| Crystal | System | Theory | Remark | Result |
|---|---|---|---|---|
| amorphous SiO2 with 4.1 OH per nm² | band of the bend of OH bonded to Si (the higher in wavenumber of 2 such; one mode per cell) at the reacting site before the step O-H* + O-Ru(EtCp)* → (O)2Ru* + EtCpH (earlier: Ru(EtCp)(dmpd) binds at O-H and loses dmpd as Hdmpd; dmpd = 2,4-dimethylpentadienyl), 1.5 nm² cell | PBEsol | such values missed their lab check in r2SCAN+rVV10; one small patch, and a learned potential made the glass | harmonic wavenumber 1164 cm-1 |
| ferroelectric orthorhombic HfO$_{2}$ | nearest-neighbor $\mathrm{Y_{Hf}}$–$\mathrm{C_{O}}$ pair, charge +1, at a 3-fold site of O, C1 symmetry, local vibrational mode: the only one | PBEsol at r2SCAN's lattice | its lab check passed, but had no case like this | harmonic wavenumber 940 cm-1 |
| amorphous InGaZnO4 with 6.9 OH per nm² | band of the symmetric C-H stretch of CH3 bonded to Si (2 modes per cell) at the reacting site before the step O-H* + O-SiMe2(NMe2)* → (O)2SiMe2* + HNMe2 (earlier: SiMe2(NMe2)2 binds at O-H and loses NMe2 as HNMe2), 1.2 nm² cell | PBEsol | such values missed their lab check in r2SCAN+rVV10; one small patch, and a learned potential made the glass | harmonic wavenumber (intensity-weighted mean) 2933 cm-1 |
| β-Si$_{3}$N$_{4}$(0001) covered with NH$_{2}$ (6.0 nm⁻²) and NH (6.0 nm⁻²) | band of the torsion of NH2 bonded to Si (mixed with the wag of NH2 bonded to Si; bend of NH bonded to two Si; one mode per cell) at the reacting site after the step N-HfCl(NH2)2* + NH3 → N-Hf(NH2)3* + HCl (earlier: HfCl4 binds at N-H and loses Cl as HCl, then NH3 replaces the grafted group's Cl with NH2, releasing HCl (twice)), slab model with a cell area of 1.5 nm² | rev-vdW-DF2 | such values missed their lab check in r2SCAN+rVV10; the product may have lower forms; less sure, as it couples to atoms that were held | harmonic wavenumber 725 cm-1 |
| H-passivated Si$_{0.5}$Ge$_{0.5}$(100)-2×1 surface with one H atom per dimer atom | loss peak (mostly the Si-H stretch of SiH bonded to three Ge) in the infrared difference spectrum (after less before, reacting groups only, field normal to the surface, 20 cm-1 line width) of the step Si-H* + Hf(NEtMe)4 → Si-Hf(NEtMe)3* + HNEtMe, slab model with a cell area of 1.2 nm² | r2SCAN+rVV10 | one random arrangement of the alloy; the product may have lower forms | harmonic wavenumber 2160 cm-1 |